Simulation summary

When MoO2Cl2 adsorbed on a full inhibitor layer of phenol (bound by phenol → C6H5O* + ½ H2; 2.6 per nm²) on bare Mo(110) (1.54 nm² cell) is calculated with transition-state theory on r2SCAN+rVV10 (remark: not checked against measurements; with estimated vibrations), the activation energy of non-dissociative desorption at 400 °C (Arrhenius) is 0.97 eV, the log10(A_des / s⁻¹) for molecular desorption at 400 °C is 18.2, the log10 of the molecular desorption rate constant in s⁻¹ at 250 °C is 8.8, the log10 of the molecular desorption rate constant in s⁻¹ at 400 °C is 10.9 and the log10 of the molecular desorption rate constant in s⁻¹ at 550 °C is 12.2.
When the reaction Ru(dmbd)(CO)3 → Ru(dmbd)(CO)2* + CO (Ru(dmbd)(CO)3 = tricarbonyl(2,3-dimethylbutadiene)ruthenium) at a full inhibitor layer of acetic acid (bound by AcOH + NH2* → C2H3O2* + NH3; 4.3 per nm²) on amorphous Si3N4 with surface densities of 4.3 NH2 and 4.3 NH per nm² (1.16 nm² cell, gas at 10 Pa) is calculated with transition-state theory on HSE06-D3(BJ)//r2SCAN+rVV10 (remark: not checked against measurements; a spectator ligand has slipped on or left its metal; its edge-sharing tetrahedra may be unusually reactive; one patch of a glass that a learned potential made; the slab has a lower form; with estimated vibrations), the log10(k/s⁻¹) from the adsorbed state at 250 °C is -11.7.
When the gas-phase protolysis Ni(tmeda)Cl2 + HI → Ni(tmeda)ClI + HCl (tmeda: tetramethylethylenediamine) is calculated with ωB97X-D3(BJ), the activation entropy ΔS‡ at 298 K and 1 bar (triplet pathway, relative to isolated reactants) is -159.3 J/(mol K) and the zero-point vibrational energy (ZPVE) contribution to the enthalpy of activation from the isolated reactants on the triplet surface is -1.5 kJ/mol.
We ran scalar-relativistic PBE0 on the B–Re pair (neutral atoms, isolated) (lowest electronic state found, relative to the separate atoms) (remark: not checked against measurements; lacks spin-orbit coupling, which matters here) and found that its pair interaction energy at an interatomic distance of 1.3 Å is 5.295 eV, its pair interaction energy at an interatomic distance of 1.4 Å is 1.287 eV, its pair interaction energy at an interatomic distance of 1.5 Å is -1.112 eV and its pair interaction energy at an interatomic distance of 1.6 Å is -2.460 eV.
When the reaction OH* + AcOH → OAc* + H2O (AcOH = acetic acid) on a-SiO2 (4.1 OH/nm²) (1.45 nm² cell) is calculated with optB88-vdW//r2SCAN+rVV10 (remark: not checked against measurements; one patch of a glass that a learned potential made; the slab has a lower form), the ΔE_r for forming the adsorbed products from the non-interacting reactants is -0.59 eV, the ΔE, separated reactants → separated products is -0.01 eV, the ΔE_rxn (separated reactants → separated products, surface annealed) is -0.20 eV and the E_des of the gaseous product is 0.59 eV.
We ran r2SCAN+rVV10 on a gain peak (mostly the O-H stretch of weakly hydrogen-bonded OH bonded to three Mg) in the infrared difference spectrum (after less before, reacting groups only, field normal to the surface, 20 cm-1 line width) of the step O-H* + HfCl4 → O-HfCl3* + HCl on hydroxylated MgO(111), with 13.1 bridging OH per nm² (0.9 nm² cell) (remark: not checked against measurements; the product may have lower forms) and found that its increase in infrared intensity per cell (equivalent single line of the same height) is 260 km/mol.
We ran a collision-limit estimate on ωB97M(2)//PBE0-D3(BJ) on the gas-phase reaction SeMeI → SeMe + I (remark: not checked against measurements; spin-orbit coupling is treated only roughly) and found that its maximum possible log10 k∞ at 200 °C, k∞ in s⁻¹ is -3.5, its maximum possible log10 k∞ at 300 °C, k∞ in s⁻¹ is -0.2 and its maximum possible log10 k∞ at 400 °C, k∞ in s⁻¹ is 2.1.
We ran HSE06 on r2SCAN geometries on a Zn atom (bonded to 4 O at 1.91 to 2.10 Å) in amorphous In-Ga-Zn oxide (In:Ga:Zn = 4:2:3) (defect-free, quenched sample 3) (remark: such values missed their lab check; a learned potential made the glass) and found that its QCC C_Q for Zn-67 is -26.3 MHz.
When substitutional Hf on the W site next to Se vacancy in freestanding 2H-WSe2 monolayer is calculated with dielectric-dependent range-separated hybrid r2SCAN (remark: such values missed their lab check), the (-1/-2) charge transition level above the VBM is 1.85 eV, the (-1/-2) charge transition level below the CBM is 0.72 eV and the (-1/-2) charge transition level relative to the vacuum level is -3.91 eV.
When HCOOH* decomposition to CHOH* + O* over Ru(0001) in the presence of coadsorbed ethylcyclopentadienyl (EtCp) at 1.3 nm⁻² (1.59 nm² cell) is calculated with r2SCAN+rVV10//rev-vdW-DF2 (remark: not checked against measurements; an adsorbed state may be short-lived), the reaction energy for separately adsorbed reactants and products is -0.76 eV.
We ran B2GP-PLYP-D3(BJ)//ωB97X-D3(BJ) on the gas-phase dissociative electron attachment e⁻ + Ge(OMe)2 → Ge(OMe) + OCH3⁻ (remark: not checked against measurements) and found that its thermodynamic threshold energy at 0 K is 2.50 eV.
When O on P's site in zinc-blende GaP (F-43m) (net spin 0 μB at charge +1 and 1 μB at charge 0) is calculated with DD-r2SCAN + one-dimensional multiphonon theory with HSE06 coupling (remark: this level is far from its measurements; other routes probably dominate; such values missed their lab check badly, and real capture can be far faster), the σ_p(T = 300 K) for direct multiphonon capture of a hole at a defect of charge 0 is 4.2e-22 cm².
When the aqueous-phase ligand substitution step [MoOF5(OH)]²⁻ + HF ⇄ [MoOF6]²⁻ + H2O is calculated with ωB97M-V/SMD//B3LYP-D4 with 12 explicit outer waters plus a DLPNO-CCSD(T) correction found without them (remark: not checked against measurements, and ωB97M-V/SMD's mean absolute error on binding constants is 1.8 log units), the logarithmic equilibrium constant log K at 25 °C is 5.1.
We ran transition-state theory on r2SCAN+rVV10 on trimethoxy(propyl)silane adsorbed on AlN(0001) surface terminated by NH2 on three quarters of the top Al and by NH3 on the remaining quarter (1.00 nm² cell, gas at 10 Pa) (remark: not checked against measurements; the polar slab has an unscreened field) and found that its log10(equilibrium coverage) of the molecularly adsorbed species at 250 °C, as a fraction of sites and with reactions neglected is -7.0.
When the gas-phase reaction HfI4 + HOSiH2OSiH2OH → Hf(OSiH2OSiH2OH)I3 + HI (second reactant: a molecular model of a pair of neighbouring silanols; surface modeled: silica) is calculated with ωB97M-V//ωB97X-D3(BJ) (remark: another of the model's groups binds in the highest saddle, which may lie too low), the Eckart κ(T) for the highest transition state at T = 100 °C is 1, the Eckart κ(T) for the highest transition state at T = 200 °C is 1, the Eckart κ(T) for the highest transition state at T = 300 °C is 1 and the Eckart κ(T) for the highest transition state at T = 400 °C is 1.
We ran optB88-vdW//rev-vdW-DF2 on the reaction Mo(NH2)(HF)F2* → Mo(NH2)F2* + HF* on Mo/N-terminated β-Mo2N(001) (remark: the same calculation in rev-vdW-DF2 missed its lab check) and found that its energy barrier for the surface reaction from the adsorbed initial state is 0.16 eV.
When SiH3Cl(ads) on clean Ir(111) (coverage 0.98 per nm², reacted: split into SiCl (on Ir) and 3 × H (on Ir), 3 Si-H bonds opened) is calculated with rev-vdW-DF2, the shortest bond from adsorbate Si to surface Ir is 2.29 Å.
When the reaction H2* + F* → HF* + H* on N-terminated ε-TaN(10-11) is calculated with rev-vdW-DF2 (remark: a reactant or product has no intact minimum), the d_TS(H–H) of the breaking bond is 1.02 Å, the hydrogen-fluorine distance in the activated complex (bond being formed) is 1.19 Å, the imaginary frequency of the transition state (magnitude, rigid slab) is 790 1/cm and the net Bader charge of the adsorbate at the transition state is -0.66 e.
When N on Si's site in diamond cubic Si (Fd-3m) is calculated with DD-RSH-CAM, the closest nitrogen–silicon distance, charge state 0 is 1.86 Å, the off-center distance of the N dopant, charge state 0 is 0.45 Å, the closest nitrogen–silicon distance, charge state -1 is 1.84 Å and the off-center distance of the N dopant, charge state -1 is 0.56 Å.
When a C atom (bonded to 2 H, and to 2 Ru and Al of the surface) of intact adsorbed CH2 on bare, unpassivated (110) RuAl (coverage 1.00 per nm²) is calculated with PBEsol ΔSCF on r2SCAN+rVV10 geometries (remark: not checked against measurements), the shift in C 1s core ionisation energy (binding energy plus adsorbate-free surface work function) relative to carbon attached to 4 H in CH4 gas is -2.74 eV.
When ethylene glycol adsorbed on bare Cu(111) (coverage 1.14 per nm², intact) is calculated with r2SCAN+rVV10, the shortest bond from adsorbate O to surface Cu is 2.14 Å, the maximum adsorption-induced C–O bond length change is 0.023 Å and the maximum adsorption-induced O–H bond length change is 0.011 Å.
We ran r2SCAN + spin-orbit coupling + Boltzmann transport with a constant relaxation time on Ag3Ca5 (#140) (r2SCAN structure) (remark: the same calculation in r2SCAN missed its lab check on Hall coefficients for a constant mean free path) and found that its weak-field ordinary Hall coefficient at 295 K with the magnetic field along the a axis is -10.3 ×10⁻¹⁰ m³/C, its weak-field ordinary Hall constant at 295 K for a c-axis field (positive if hole-like) is -5.45 ×10⁻¹⁰ m³/C and its orientation-averaged normal Hall coefficient at 295 K (low field, negative for n-type conduction) is -8.71 ×10⁻¹⁰ m³/C.
When gaseous YMe3 (name: trimethylyttrium) is calculated with ωB97X-D3(BJ), the Y partial atomic charge (Hirshfeld) is 0.94 e and the charge per CH3 ligand (Hirshfeld) is -0.31 e.
When the reaction Rh(acac)(cod)(g) + 41/6 Zn(C2H5)2(g) → Rh(s) + 41/6 Zn(g) + CH2CO(g) + 56/3 C2H4(g) + CO(g) + 16/3 H2(g) (acac: acetylacetonate, cod: 1,5-cyclooctadiene) is calculated with RPBE//rev-vdW-DF2 (remark: this method missed its lab check, putting depositions too far uphill), the ΔE_rxn (electronic) is 15.49 eV, the reaction free energy at 200 °C with each gas at 1 bar is -2.95 eV, the reaction free energy at 300 °C with each gas at 1 bar is -6.34 eV and the reaction free energy at 400 °C with each gas at 1 bar is -9.70 eV.